First-principles data

Task: estimate the PET-MAD-S 1.6 (machine-learned potential) result for hexagonal NaAcTe₂ in P6₃/mmc.
Answer: bulk modulus 26 GPa